Computed values

| compound | symmetry | method | formation energy [eV per atom] | experimental value |
|---|---|---|---|---|
| InTe | C2/m, no. 12 | HSE06+D3 | -0.37 | InTe (I4/mcm): formation enthalpy -17.2 kcal/mol (298 K) |
| Sr7Sn23Sb2O32 | P1, no. 1 | HSE06 | -1.56 | - |